DFT results

Q: What does EV93 give for Fe1 Mn2 Pd6 (Fmmm) (under +4.5% shear between [100] and [010]) (remark: not the ground state)?
A: The D(E) averaged from about 0.2 eV below to about 0.2 eV above EF is 0.681 states/eV per atom, the spin polarisation in the vicinity of the Fermi level is -45.16 % and the largest atomic spin magnetic moment is 3.800 Bohr magnetons.

Task: estimate the DFT-PBEsol result for A15 Ta3Au (Pm-3n).
Answer: D(E) averaged from about 0.2 eV below to about 0.2 eV above EF 1.469 states/eV per atom

Q: What does TASK give for Ir1 Lu2 Ru1 (Fm-3m)?
A: The D(E) averaged from about 0.2 eV below to about 0.2 eV above EF is 0.378 states/eV per atom and the mean Fermi velocity ⟨vF⟩ is 9.326 10⁵ m/s.

Task: estimate the DFT-HSE06 result for Au1 Pd1 Tl1 Zr1 (F-43m).
Answer: D(E) averaged from about 0.2 eV below to about 0.2 eV above EF 0.301 states/eV per atom and mean Fermi velocity ⟨vF⟩ 8.286 10⁵ m/s

Task: estimate the optB88-vdW result for Co3 Cr1 S4 (P-43m) (-1% (001) biaxial strain) (remark: doubtful: the average over energy may be far from the value at the Fermi level itself, and can even change the other way).
Answer: D(E) averaged from about 0.2 eV below to about 0.2 eV above EF 0.938 states/eV per atom

Task: estimate the PBEsol+D3 result for bismuth (Bi) (Pnma) (input space group Pnma, No. 62) (remark: doubtful: the k-mesh, or the interpolation on it, may be too coarse).
Answer: D(E) averaged from about 0.2 eV below to about 0.2 eV above EF 0.449 states/eV per atom and mean Fermi velocity ⟨vF⟩ 6.116 10⁵ m/s

Task: estimate the DFT-HSE06 result for Co2 Si2 Zr1 (I4/mmm) (+1.5% (100) biaxial strain).
Answer: D(E) averaged from about 0.2 eV below to about 0.2 eV above EF 0.290 states/eV per atom

Q: What does DFT (LDA) give for Au1 Ba1 Ga1 Pd1 (R3m)?
A: The D(E) averaged from about 0.2 eV below to about 0.2 eV above EF is 0.532 states/eV per atom and the mean Fermi velocity ⟨vF⟩ is 5.906 10⁵ m/s.